DFT results

At the PBEsol level, ScAlO3 (R32) shows a CBM effective mass of 1.81 m_0.
At the SCAN level, ZrMn6Al3As3 (P-6m2) shows a theoretical bandgap of 0.00 eV.
In experiments on ZnSe0.5Te0.5 (alloy, F-43m), the band gap is 2.3 eV. According to r2SCAN, Zn2SeTe (P3m1) has a theoretical bandgap of 1.04 eV.
According to PBE, intermetallic Co2Pd (P-3m1) has a ΔH_f of 0.08 eV per atom.
According to PBE+rVV10L, Zr2S3Te (P3m1) (-3% biaxial strain in the (0001) plane) has a density of electronic states g(E) within roughly 0.2 eV on either side of the Fermi level of 0.565 states/eV per atom.
According to PBE, YSc2N3 (P-3m1) has a density of electronic states g(E) within roughly 0.2 eV on either side of the Fermi level of 0.019 states/eV per atom.
Experimentally, SiO2 (P42/mnm) has a refractive index of 1.799 (stishovite, at 589 nm, single value) and a size of the birefringence of 0.027 (stishovite, at 589 nm). Experimentally, SiO2 (α-quartz, P3121) has an electronic permittivity of 2.4. According to PBEsol, stishovite (SiO2) (P42/mnm) has an orientationally averaged electronic relative permittivity ε_r,∞ of 3.466, a directionally averaged long-wavelength refractive index of 1.862 and an optical anisotropy Δn (n_e − n_o) of 0.048.
According to PET-MAD-S 1.6 (machine-learned potential), SrMgF4 (R-3m) has a lowest zone-centre optic mode frequency (negative when imaginary) of -118.9 1/cm.
At the PBE+D3(BJ) level, SrZn2As2 (strontium zinc arsenide) (P-3m1) shows a mean atomic volume of 22.0 Å³ per atom.
According to LDA+U, H4CoO2BrCl (Cm) (spins antiparallel between neighbouring (110) planes) has a mean atomic volume of 12.0 Å³ per atom.
At the SevenNet-l3i5 (machine-learned potential) level, ScGa3O6 (R3) shows a lowest zone-centre optic mode frequency (negative when imaginary) of 145.2 1/cm.
At the PBE level, Ga8P3As2Sb3 (P3m1) shows a lattice parameter along the a axis of 4.116 angstrom, a unit cell dimension c of 27.17 angstrom, a ρ of 4.857 g/cc and a mean nearest-neighbor separation of 2.483 angstrom.
According to PBE, β-SnF2 has a ΔE (vs. P41212 phase) of -0.20 meV/atom.
According to PBE, RuNbO4 (ruthenium niobium oxide) (Cmmm) ((100) plane strained biaxially by +2.4%, remaining dimensions unchanged) has a density of electronic states g(E) within roughly 0.2 eV on either side of the Fermi level of 0.648 states/eV per atom, a spin polarisation in the vicinity of the Fermi level of -6.92 % and a largest atomic spin magnetic moment of 0.100 μB.
At the PBEsol level, TiVCN (P4/mmm) shows a density of electronic states g(E) within roughly 0.2 eV on either side of the Fermi level of 0.502 states/eV per atom, a Fermi-surface average of v_F of 4.947 10⁵ m/s, a G_Hill of 216.2 GPa, a VRH Young's modulus of 526.1 GPa, an elastic stiffness coefficient c11 of 606.7 GPa and an elastic stiffness coefficient c12 of 224.6 GPa.
According to SevenNet-l3i5 (machine-learned potential), Nb2CN (Pmm2) (+2% biaxial strain in the (100) plane) has a strain energy of 15.31 meV/atom and a ⟨σ_∥⟩ (tension positive) of 10.53 GPa.